Calculated properties

Compound & Symmetry & Theory & ΔH_mix relative to CsRbZrF₆ (P3̄m1) and KRbZrF₆ (P3̄m1) [meV atom⁻¹] \\
\hline
trigonal CsKRb₂Zr₂F₁₂ & P3m1, No. 156 & DFT (PBEsol) & 1.319 \\